crystal  space group  theory  remark  enthalpy of mixing ΔH_mix from the P4/nmm end members ZrSiS and HfSiS [meV per atom]
HfZrSi2S2  Imma  r²SCAN  doubtful: it includes the strain energy of another functional's geometry  0.668
Hf3ZrSi4S4  I4mm  PW91  doubtful: it includes the strain energy of another functional's geometry  -0.075